Simulation summary

Q: What does HSE06 give for AlFeNd2O6 (P21/c, monoclinic)?
A: The ΔE_f is -3.03 eV atom⁻¹.

Task: estimate the r²SCAN result for Ti2CaSe4 (C2/m, monoclinic).
Answer: ΔE_f -1.59 eV atom⁻¹

Q: What does r²SCAN give for V2TiGeB4 (P-6m2, hexagonal)?
A: The ΔE_f is -0.79 eV atom⁻¹.

Task: estimate the r²SCAN result for Fe2CaP2 (I4/mmm, tetragonal) (spin polarization neglected).
Answer: ΔE_f -0.73 eV atom⁻¹

Q: What does r²SCAN give for AgMg2 (I4/mcm, tetragonal)?
A: The ΔE_f is -0.13 eV atom⁻¹.

Q: What does r2SCAN+rVV10 give for SnCs2Se3 (C2/m, monoclinic)?
A: The ΔE_f is -1.11 eV atom⁻¹.

Task: estimate the r²SCAN result for YIrGa (Pnma) (no spin).
Answer: ΔE_f -0.93 eV atom⁻¹

Q: What does r²SCAN give for Ga8Co9Ge2 (R-3m, rhombohedral)?
A: The ΔE_f is -0.14 eV atom⁻¹.

Task: estimate the r²SCAN result for MnLaSi (P4/nmm, tetragonal).
Answer: ΔE_f -0.61 eV atom⁻¹

Q: What does r2SCAN+rVV10 give for NaLi2Bi (Fm-3m)?
A: The ΔE_f is -0.60 eV atom⁻¹.

Task: estimate the r2SCAN+U+rVV10 result for CrTl3BrCl4 (P4/mbm, tetragonal).
Answer: ΔE_f -1.14 eV atom⁻¹

Q: What does r2SCAN+rVV10 give for ThCsBrCl3F (Pnma, orthorhombic)?
A: The ΔE_f is -2.74 eV atom⁻¹.

Q: What does r²SCAN give for K9Rh2O9 (C2/m)?
A: The ΔE_f is -1.27 eV atom⁻¹.

Q: What does r2SCAN+rVV10 give for half-Heusler PbPtHf?
A: The ΔE_f is -0.78 eV atom⁻¹.

Task: estimate the r2SCAN+U result for Co2Rb2O5 (R-3m, rhombohedral).
Answer: ΔE_f -1.19 eV atom⁻¹

Q: What does r2SCAN+rVV10 give for TiCl2F (P42/mmc, tetragonal)?
A: The ΔE_f is -2.55 eV atom⁻¹.

Task: estimate the HSE06 result for CdCsI3 (Fmmm, orthorhombic).
Answer: ΔE_f -1.10 eV atom⁻¹

Task: estimate the PBE result for Nd2SiO4S (P2/c).
Answer: ΔE_f -2.98 eV atom⁻¹

Task: estimate the r²SCAN result for CoFe2Mn (P4/mmm, tetragonal).
Answer: ΔE_f -0.07 eV atom⁻¹

Task: estimate the PBE result for SnHgSr (P63mc, hexagonal).
Answer: ΔE_f -0.56 eV atom⁻¹

Q: What does HSE06 give for rhombohedral PbCsF3?
A: The ΔE_f is -2.56 eV atom⁻¹.

Q: What does r2SCAN+U give for MnBe2F6 (C2, monoclinic)?
A: The ΔE_f is -3.27 eV atom⁻¹.

Task: estimate the r²SCAN result for PtCuF6 (I4/m, tetragonal).
Answer: ΔE_f -1.61 eV atom⁻¹

Q: What does r²SCAN give for Mn2NBr (R-3m, rhombohedral)?
A: The ΔE_f is -0.61 eV atom⁻¹.